HSEsol run on Fe2Pt3(100) (Fdd2, #43), 4.6 Å slab (remark: doubtful: it includes the strain energy of another functional's geometry) finished: surface energy = 1.8 J/m2